First-principles data

With DFT-r2SCAN, we obtain for Cu2Si (space group I4_1/amd, tetragonal) a plasma frequency ωp of 6.52 eV, a root-mean-square Fermi velocity of 8.77 ×10⁵ m/s, a product of resistivity and mean free path of 10.9 ×10⁻¹⁶ Ω m², a minimum plasma frequency of 6.01 eV, a maximum plasma energy ħω_p of 6.77 eV and a ρ0λ along the best axis of 10.2 ×10⁻¹⁶ Ω m².
Calculations on LaSc2S3 (space group P-3m1, trigonal) with DFT-r2SCAN yield a plasma frequency ωp of 5.08 eV, a root-mean-square Fermi velocity of 6.03 ×10⁵ m/s, a product of resistivity and mean free path of 13.0 ×10⁻¹⁶ Ω m², a minimum plasma frequency of 4.84 eV, a maximum plasma energy ħω_p of 5.51 eV and a ρ0λ along the best axis of 11.7 ×10⁻¹⁶ Ω m².
Calculations on SrAu4Ge3 (space group P4/mmm) with DFT-r2SCAN yield a plasma frequency ωp of 5.29 eV, a root-mean-square Fermi velocity of 8.15 ×10⁵ m/s, a product of resistivity and mean free path of 14.8 ×10⁻¹⁶ Ω m², a minimum plasma frequency of 4.25 eV, a maximum plasma energy ħω_p of 5.74 eV and a ρ0λ along the best axis of 12.6 ×10⁻¹⁶ Ω m².
Calculations on Sc2Ni2Bi (space group P4/mbm, tetragonal) with DFT-r2SCAN yield a plasma frequency ωp of 4.56 eV, a root-mean-square Fermi velocity of 4.59 ×10⁵ m/s, a product of resistivity and mean free path of 12.1 ×10⁻¹⁶ Ω m², a minimum plasma frequency of 2.99 eV, a maximum plasma energy ħω_p of 6.67 eV and a ρ0λ along the best axis of 6.18 ×10⁻¹⁶ Ω m².
With DFT-r2SCAN, we obtain for ScFe2B6 (space group Immm) a plasma frequency ωp of 1.93 eV, a root-mean-square Fermi velocity of 2.15 ×10⁵ m/s, a product of resistivity and mean free path of 30.9 ×10⁻¹⁶ Ω m², a minimum plasma frequency of 1.82 eV, a maximum plasma energy ħω_p of 2.08 eV and a ρ0λ along the best axis of 25.8 ×10⁻¹⁶ Ω m².
With DFT-r2SCAN, we obtain for CaCu3Rh4O12 (space group Im-3, cubic) a plasma frequency ωp of 1.23 eV, a root-mean-square Fermi velocity of 1.00 ×10⁵ m/s, a product of resistivity and mean free path of 35.5 ×10⁻¹⁶ Ω m² and a spin polarization of the current of -100 %.
With DFT-r2SCAN, we obtain for Y2PtGe2 (space group P4/mbm, tetragonal) a plasma frequency ωp of 2.43 eV, a root-mean-square Fermi velocity of 3.32 ×10⁵ m/s, a product of resistivity and mean free path of 31.6 ×10⁻¹⁶ Ω m², a minimum plasma frequency of 2.32 eV, a maximum plasma energy ħω_p of 2.63 eV and a ρ0λ along the best axis of 24.7 ×10⁻¹⁶ Ω m².
With DFT-r2SCAN, we obtain for Ni2PdGe2 (space group Immm, orthorhombic) a plasma frequency ωp of 5.41 eV, a root-mean-square Fermi velocity of 6.01 ×10⁵ m/s, a product of resistivity and mean free path of 11.3 ×10⁻¹⁶ Ω m², a minimum plasma frequency of 4.45 eV, a maximum plasma energy ħω_p of 6.64 eV and a ρ0λ along the best axis of 8.77 ×10⁻¹⁶ Ω m².
With DFT-r2SCAN, we obtain for Y2Pd3 (space group Immm, orthorhombic) a plasma frequency ωp of 4.29 eV, a root-mean-square Fermi velocity of 5.29 ×10⁵ m/s, a product of resistivity and mean free path of 15.1 ×10⁻¹⁶ Ω m², a minimum plasma frequency of 4.09 eV, a maximum plasma energy ħω_p of 4.51 eV and a ρ0λ along the best axis of 13.6 ×10⁻¹⁶ Ω m².
With DFT-r2SCAN, we obtain for KLiSn (space group I4/mmm, tetragonal) a plasma frequency ωp of 2.97 eV, a root-mean-square Fermi velocity of 7.02 ×10⁵ m/s, a product of resistivity and mean free path of 39.4 ×10⁻¹⁶ Ω m², a minimum plasma frequency of 0.40 eV, a maximum plasma energy ħω_p of 3.62 eV and a ρ0λ along the best axis of 26.4 ×10⁻¹⁶ Ω m².
Calculations on LaRu2Si2 (space group I4/mmm, tetragonal) with DFT-r2SCAN yield a plasma frequency ωp of 4.19 eV, a root-mean-square Fermi velocity of 5.73 ×10⁵ m/s, a product of resistivity and mean free path of 16.8 ×10⁻¹⁶ Ω m², a minimum plasma frequency of 3.37 eV, a maximum plasma energy ħω_p of 5.49 eV and a ρ0λ along the best axis of 10.3 ×10⁻¹⁶ Ω m².
Calculations on Sr2MgRh2 (space group P4/mbm, tetragonal) with DFT-r2SCAN yield a plasma frequency ωp of 2.15 eV, a root-mean-square Fermi velocity of 3.86 ×10⁵ m/s, a product of resistivity and mean free path of 46.5 ×10⁻¹⁶ Ω m², a minimum plasma frequency of 1.73 eV, a maximum plasma energy ħω_p of 2.33 eV and a ρ0λ along the best axis of 41.0 ×10⁻¹⁶ Ω m².